{"compound": "Zn2GeSiP4", "space_group": "I-4, #82", "method": "r2SCAN+rVV10, from the elastic constants", "longitudinal sound speed of a polycrystal [km/s]": 6.62, "shear sound speed of a polycrystal [km/s]": 3.87, "Debye temperature from the elastic constants [K]": 473}
{"compound": "Cr23C6-type Co23B6", "method": "r2SCAN+DMFT at 600 K with a fixed double counting, paramagnetic, with an assumed rate for phonons", "resistivity at 600 K by DMFT [μΩ cm]": 72}
{"compound": "Y2SiP", "space_group": "Cmcm", "method": "r2SCAN+rVV10", "density [g/cm³]": 4.40, "energy above competing phases [meV/atom]": 20, "cohesive energy [eV/atom]": 5.65, "states at Fermi level [per eV per atom]": 0.28}
{"compound": "Na3Pt7B2", "space_group": "R-3m", "system": "(10-11) surface", "method": "DFT (r2SCAN)", "surface energy [J/m²]": 1.29}
{"compound": "Ag6RhF12", "space_group": "R-3, #148", "method": "DFT (r2SCAN)", "density [g/cm³]": 5.88, "energy above competing phases [meV/atom]": -14, "cohesive energy [eV/atom]": 3.16, "states at Fermi level [per eV per atom]": 0.30}
{"compound": "Ba2GeP2", "space_group": "P21/c", "system": "(001) surface", "method": "r2SCAN+rVV10", "surface energy [J/m²]": 0.67}
{"compound": "Cs2AgGaF6", "space_group": "R-3m, #166", "method": "HSE06+D3", "volume [Å³ per atom]": 17.9}
{"compound": "wurtz-stannite Cu2MgSiSe4", "method": "DFT (r2SCAN)", "lattice thermal conductivity along c at 300 K by the Boltzmann equation in r2SCAN [W/(m K)]": 3.73}
{"compound": "Ca3Au", "space_group": "Pnma, #62", "method": "DFT (r2SCAN)", "root-mean-square Fermi velocity [10⁵ m/s]": 3.49, "plasma frequency along a [eV]": 2.70, "plasma frequency along b [eV]": 3.11, "plasma frequency along c [eV]": 2.80}
{"compound": "Ca3Al2P4", "space_group": "C2/c, #15", "method": "Boltzmann equation in r2SCAN+rVV10", "share of the lattice thermal conductivity that is tunnelling between modes at 300 K by the Boltzmann equation in r2SCAN [%]": 10.71, "ratio of the best direction's lattice thermal conductivity to the worst's at 300 K by the Boltzmann equation in r2SCAN": 1.40, "lattice thermal conductivity in its worst direction at 300 K by the Boltzmann equation in r2SCAN [W/(m K)]": 2.56, "mean width of the phonons, as a share of their frequency, at 300 K by the Boltzmann equation in r2SCAN [%]": 1.62, "mean lattice thermal conductivity at 300 K by the Boltzmann equation in r2SCAN [W/(m K)]": 3.13}
{"compound": "MnCo5Ga6", "space_group": "Immm, #71", "method": "DFT (r2SCAN)", "width of the hyperbolic range of photon energy [eV]": 0.00, "chroma C*": 7, "lightness L*": 75.1, "redness a*": 0.00, "yellowness b*": 7, "least plasma energy over polarisations [eV]": 1.54}
{"compound": "Fe4RhGe", "space_group": "P4/mmm, #123", "method": "r2SCAN+DMFT at 600 K with a fixed double counting, paramagnetic, with an assumed rate for phonons", "resistivity at 600 K by DMFT [μΩ cm]": 122, "Seebeck coefficient at 600 K by DMFT [μV/K]": 5.5}
{"compound": "(520) Nb3Al2N surface", "space_group": "P4132, #213", "method": "DFT (r2SCAN)", "surface energy [J/m²]": 2.42}
{"compound": "Ag2Ga2Te3S", "space_group": "C2, #5", "method": "Boltzmann equation in r2SCAN+rVV10", "share of the lattice thermal conductivity that is tunnelling between modes at 300 K by the Boltzmann equation in r2SCAN [%]": 12.30, "ratio of the best direction's lattice thermal conductivity to the worst's at 300 K by the Boltzmann equation in r2SCAN": 1.38, "lattice thermal conductivity in its worst direction at 300 K by the Boltzmann equation in r2SCAN [W/(m K)]": 0.61, "mean width of the phonons, as a share of their frequency, at 300 K by the Boltzmann equation in r2SCAN [%]": 4.13, "mean lattice thermal conductivity at 300 K by the Boltzmann equation in r2SCAN [W/(m K)]": 0.75}
{"compound": "Sc2AsSe", "space_group": "R-3m, #166", "method": "the RPA on formation and cohesion (on r2SCAN's orbitals)", "remark": "from grey As", "formation energy by the RPA [eV per atom]": -1.67}
{"compound": "Sc4SnN3", "space_group": "P63/mmc, #194", "method": "DFT (r2SCAN)", "density [g/cm³]": 5.02, "energy above competing phases [meV/atom]": 4, "cohesive energy [eV/atom]": 6.01, "states at Fermi level [per eV per atom]": 0.17}